Simulation summary

Within PBEsol ΔSCF on r²SCAN+rVV10 geometries, a surface Al atom (bonded to 6 O; 0.7 Å below the adsorbate-free surface's top heavy atom) beside the adsorbed product of the step SiMe3Cl → SiMe3* + Cl* on clean (0001) face of Al2O3 in the alpha phase (adsorbed at an areal density of 0.73/nm²) (remark: its lab check passed, but had no case like this; its calibration, in a metal, may not carry over; the product may have lower forms) is found to have a BE(Al 2p3/2) relative to E_vac of the surface prior to adsorption (single-line experimental calibration) of 78.52 eV.